Within PBE, Ta2O5 [Pmm2] is found to have a lattice constant a of 3.869 Å, a cell parameter along the b axis of 7.410 Å, a length of lattice vector c of 6.234 Å, a calculated density of 8.210 g/cm3, a ⟨dNN⟩ of 1.950 Å and a smallest separation between any tantalum atom and another atom of 1.932 Å. In experiments on Ta2O5 (orthorhombic), the density is 8 g/cm³. Ga2NAs [P3m1] was studied in LAK, where its atomic volume equals 18 A^3/atom. Within PBEsol, V3Co2NiSi3 [P3m1] is found to have a total magnetic moment per atom of 0.0 μB per atom. Within PBEsol, ZrNiAl-type HfRuP (-3% biaxial strain parallel to (11-20)) is found to have a D(E) averaged from about 0.2 eV below to about 0.2 eV above EF of 0.557 states/eV per atom and an avg. in-plane stress (+ = tension) of -13.34 GPa. Within MACE-MPA-0 (machine-learned potential), WC-type NbN [P-6m2] is found to have an E_form of -1.1 eV atom⁻¹. Experiment gives NbN (phase not stated) a formation enthalpy of -59 kcal/mol (298 K). Within PBE, MgCd2ZnS4 [I-4] is found to have a C13 of 49.69 GPa, a C33 of 73.87 GPa, a C44 of 30.10 GPa, a Poisson's ratio (Hill) of 0.338, a longitudinal wave speed cL in a polycrystal of 4.708 km/s and a transverse acoustic velocity vT in polycrystalline form of 2.330 km/s. PdRuSi2 [Pmc2_1] was studied in PBE, where its calculated density equals 7.690 g/cm3, its ⟨dNN⟩ equals 2.425 Å, its lattice constant a equals 3.120 Å, its cell parameter along the b axis equals 6.432 Å, its length of lattice vector c equals 5.674 Å and its average distance from the Ru site to its 10 nearest neighbors equals 2.653 Å. CdZnW2O8 [P2] was studied in PBEsol (remark: without LO-TO splitting), where its maximum zone-center phonon frequency (no LO-TO splitting) equals 876 cm⁻¹.